Formula & Symmetry & System & Theory & Cell volume per atom [Å³ per atom] \\
\hline
MgHgZn$_{2}$Se$_{4}$ & P-4m2 & under biaxial strain of -4.5% in the (001) plane & PBEsol+D3(BJ) & 23.3 \\
Hf$_{4}$Au$_{4}$InGa$_{3}$ & P-43m & under 2 GPa pressure & DFT-r2SCAN & 20.3 \\
MgHg$_{2}$Cl$_{6}$ & C2/m & - & rVV10 & 25.1 \\
Ca$_{2}$HgCuP$_{2}$ & P-6m2 & - & PET-MAD-S 1.6 (machine-learned potential) & 20.7 \\
Al$_{5}$NAs$_{4}$ & R3m & - & PET-OMAD-S (machine-learned potential) & 20.2 \\
WPtNi & I4mm & - & DFT-HSE06 & 13.7 \\
MgZnS2 & R3m & -3% biaxial strain in the (0001) plane & TM & 20.0 \\
Ti$_{2}$GaAl & Fm-3m & - & MACE-MPA-0 (machine-learned potential) & 16.4 \\